[PBEsol ΔSCF on HSE06 geometries] SiO2 on Si(001) under 1.5% biaxial compression, Si atom (bonded to 1 O at 1.65 Å and 3 Si at 2.35 to 2.54 Å; 1.4 Å from the defect's centre; 0.9 Å into the Si from the interface) at an O vacancy (charge 0; 0.4 Å into the Si from the interface) in a stack (remark: atoms' shifts narrowly missed their lab check; one small model of the interface; the frozen core made Si's shifts 12% too large in test molecules): Si 2p binding energy shift with respect to the average in the interior of defect-free silicon = 1.04 eV, initial-state term of the Si 2p XPS chemical shift, measured from the mean peak position within the Si layer of the defect-free model = 0.81 eV, final-state component of the Si 2p CLS (vs. defect-free Si interior average) = 0.23 eV
[PBEsol ΔSCF on r2SCAN geometries] Si, Irᵢ, charge -1, atom: Si with 4 Si at 2.30 to 2.45 Å and 1 Ir at 2.37 Å, 2.4 Å from the defect (remark: such values missed their lab check; one k-point can split like atoms by about 0.3 eV; the frozen core may make Si's shifts 10 to 20% too large): Si 2p binding energy shift with respect to the pristine bulk = -0.42 eV